DFT results

| Crystal | Space group | System | experiment | Functional | Remark | Result |
|---|---|---|---|---|---|---|
| GeSi3C3Sn | Cm | - | - | PET-OMat-S (machine-learned potential) | - | average volume per atom 14 A^3/atom |
| Sr2RuZnO6 | C2/m | - | - | r2SCAN meta-GGA | - | lattice constant a 9.628 angstrom; lattice parameter b 5.554 angstrom; unit cell dimension c 5.620 angstrom; D_calc 5.944 g cm⁻³; average nearest-neighbor distance 2.050 angstrom; β angle of the conventional unit cell 125.5 ° |
| CsZn2BO3Cl2 | R32 | - | - | MS1 | - | average volume per atom 24 A^3/atom |
| Cs4BeBi2 | R-3m | - | - | r2SCAN meta-GGA | - | lowest zone-center optical phonon frequency (negative if imaginary) 20.33 cm-1; lattice thermal conductivity (κ_xx + κ_yy + κ_zz)/3 at 300 K 0.430 W m⁻¹ K⁻¹; in-plane (⊥ c) lattice thermal conductivity at 300 K 0.436 W m⁻¹ K⁻¹; c-axis lattice thermal conductivity at 300 K 0.417 W m⁻¹ K⁻¹; lattice thermal conductivity (κ_xx + κ_yy + κ_zz)/3 at 300 K with one isotope per element 0.430 W m⁻¹ K⁻¹ |
| BiNO2F6 | Cmmm | - | - | HSE06+D3 | doubtful: two programs disagree under rVV10 | computed band gap E_g 5.3 eV |
| BaScSiF | P4/nmm | -1.5% (100) biaxial strain | - | HSE06 hybrid DFT | - | unit cell dimension c 9.233 angstrom; D_calc 3.861 g cm⁻³; average nearest-neighbor distance 2.671 angstrom; minimum first-shell coordination distance d_min of Ba 2.656 angstrom; longest Ba–neighbour distance in the first coordination sphere 2.693 angstrom; (100) out-of-plane strain 0.837 % |
| Ga2AlAsTe3 | Cm | - | - | r2SCAN meta-GGA | - | average volume per atom 29 A^3/atom |
| V2CGe | R3m | - | V2CGe (P63/mmc): resistivity 36 μΩ cm (300 K) | r2SCAN meta-GGA | - | phonon resistivity ρ_ph perpendicular to c at T = 300 K 23.01 uOhm cm; phonon-limited electrical resistivity ρ_c at 300 K 41.76 uOhm cm; dimensionless electron–phonon coupling λ_el-ph 0.414; electron mean free path λ (300 K) 5.644 nm |
| InGa2AlAs4 | Pmm2 | +1.6% (100) biaxial strain | - | SevenNet-0 (machine-learned potential) | without LO-TO splitting | maximum zone-center phonon frequency (no LO-TO splitting) 315 cm-1 |
| Ru2CoCu | R-3m | - | - | PET-OMat-S (machine-learned potential) | without LO-TO splitting | maximum zone-center phonon frequency (no LO-TO splitting) 263 cm-1 |
| IrPtSn4 | P4/mmm | - | - | r2SCAN+SOC | - | average volume per atom 22 A^3/atom |
| CdZn2Te3 | Cc | - | - | PBEsol+D3 | - | average volume per atom 30 A^3/atom |
| CTe2 | Pa-3 | - | - | MACE-MPA-0+D3(BJ) (machine-learned potential) | - | lowest zone-center optical phonon frequency (negative if imaginary) -58.81 cm-1 |
| NbIrCo | P63/mmc | at p = 12 GPa | - | r2SCAN meta-GGA | without LO-TO splitting | maximum zone-center phonon frequency (no LO-TO splitting) 270 cm-1 |
| CaAs2O6 | P-31m | - | a = 4.82, c = 5.07 Å | DFT (PBEsol) | - | D_calc 4.544 g cm⁻³; average nearest-neighbor distance 1.909 angstrom; lattice constant a 4.870 angstrom; unit cell dimension c 5.086 angstrom; mean distance between the calcium site and the 6 closest atoms 2.369 angstrom |
| GeC | P42/mnm | - | - | PBEsol+SOC | doubtful: it includes the strain energy of another functional's geometry | energy relative to the R3m phase 103.3 meV atom⁻¹ |